Simulation summary

| formula | space group | case | theory | remark | result |
|---|---|---|---|---|---|
| 6H-zinc sulphide | - | S vacancy hopping, ion charge: -2, path: the easiest | r2SCAN on a learned potential's paths | - | barrier height for migration 1.70 eV |
| zinc-blende indium(III) phosphide | - | V(In)-mediated Mg(In) diffusion, q = -4 | RPA+ on r2SCAN's orbitals | The guest and the vacancy have formal charges of one sign, so they may repel, and be kept together only by the definition; In r2SCAN a form with the empty site further from the guest, or the host further rearranged, lies up to 0.2 eV below the lowest compact form; this method missed its lab check | migration barrier in all three dimensions 1.62 eV |
| In2O3 | Ia-3 | Ni migration by the interstitial mechanism, bixbyite, charge +2, unpaired electrons: 2 | r2SCAN meta-GGA | - | energy barrier for three-dimensional migration 1.24 eV |
| bcc tantalum metal | - | V(Ta)-mediated W(Ta) diffusion | r2SCAN meta-GGA | - | energy barrier for three-dimensional migration 1.58 eV; highest saddle-point energy for solute jumps 1.58 eV; Arrhenius activation energy for diffusion 4.52 eV; E_form(vacancy) 3.05 eV; Eb (solute–vacancy, positive = attractive) 0.11 eV |
| Si₂BAs | #122 | As vacancy hopping, path: the easiest | r2SCAN on a learned potential's paths | - | barrier height for migration 2.87 eV |
| 4H-silicon carbide | - | Pd hopping between interstitial positions, q = 0 | r2SCAN meta-GGA | this method missed its lab check | E_mig (within the (0 0 1) plane) 0.80 eV |
| zinc-blende gallium(III) arsenide | - | Sn hopping between interstitial positions, q = +2 | r2SCAN meta-GGA | - | energy barrier for three-dimensional migration 1.25 eV |
| monoclinic zirconium dioxide | - | V(O)-mediated S(O) diffusion, q = 0 | r2SCAN meta-GGA | In HSE06, in the smaller cell, the end of a hop relaxed to below the form that HSE06's barrier counts from, so that barrier may be too low by about 0.1 eV; this method missed its lab check | energy barrier to migration along [0 1 0] 2.50 eV |
| hexagonal boron nitride | - | H hopping between interstitial positions, q = +1 | RPA+ on r2SCAN's orbitals | this method missed its lab check | E_mig (within the (0 0 1) plane) 0.84 eV |
| rutile germania | - | Cu hopping between interstitial positions, q = +1 | r2SCAN meta-GGA | this method missed its lab check | energy barrier to migration along [0 0 1] 0.10 eV |
| epsilon-Fe₅Al₈ | - | Al vacancy hopping, path: the easiest | r2SCAN on a learned potential's paths | - | barrier height for migration 0.14 eV |
| C | - | H migration by the interstitial mechanism, diamond-cubic, charge +1 | HSE06 hybrid DFT | - | migration barrier in all three dimensions 0.15 eV |
| tetragonal STO | - | Mg hopping between interstitial positions, q = +2 | HSE06 hybrid DFT | - | energy barrier for three-dimensional migration 0.64 eV |
| rutile stannic oxide | - | S hopping between interstitial positions, q = +2 | r2SCAN meta-GGA | - | migration energy (Em) parallel to [0 0 1] 1.29 eV; Em (3D, upper bound) 1.44 eV |
| zinc-blende ZnTe | - | vanadium hopping between interstitial positions, q = +2, unpaired electrons: 3 | RPA+ on HSE06's orbitals | The search reached its limit of time before it had tried every likely hop, so a lower path is likelier than usual; this method missed its lab check | migration barrier in all three dimensions 1.44 eV |
| wurtzite gallium(III) nitride | - | P hopping between interstitial positions, q = -1 | r2SCAN meta-GGA | In r2SCAN a form with the displaced host atom further from the guest, or the host further rearranged, lies up to 0.5 eV below the lowest compact form; this method missed its lab check | E_mig (within the (0 0 1) plane) 1.40 eV |